DFT results

r2SCAN meta-GGA run on Rb3Ca2F7 in P42/mnm finished: hole self-trapping energy = 1.90 eV, depth of the self-trapped hole's level = 4.73 eV
an optimally tuned hybrid with spin-orbit coupling run on cesium sodium indium fluoride (Cs2NaInF6) in Fm-3m finished: calculated band gap = 10.55 eV
r2SCAN+rVV10 run on copper gallium sulfide (Cu2GaS3) in Cc, neutral Cu vacancy (V_Cu) finished: change of the net moment by a vacancy = 0.00 μB
r2SCAN meta-GGA run on strontium iridium oxide (Sr2IrO5) in Pnma finished: bulk modulus = 100 GPa